Calculated properties

When neutral magnesium on the manganese site in Mg3MnN3 (space group P3, no. 143) (supercell size: 42 atoms) is calculated with LDA+U, the net spin moment of the cell is 3.001 μB and the largest spin moment on one atom is 2.433 μB.